First-principles data

| formula | symmetry | method | result |
|---|---|---|---|
| Sc2Ti4O11 | Cc | r²SCAN | formation energy per atom -3.4 eV/atom |
| HgTe | F-43m | HSE06 with spin-orbit coupling | E_inv (HSE06, negative for inverted bands) -0.40 eV; HSE06+SOC band gap 0.00 eV; topological energy gap from the HSE06 hybrid functional 0.00 eV |
| Cs2Co2PtTe6 | P2_1/c | r²SCAN | formation energy per atom -0.5 eV/atom |
| Cu3TiTa3O11 | C2 | r²SCAN | formation energy per atom -2.4 eV/atom |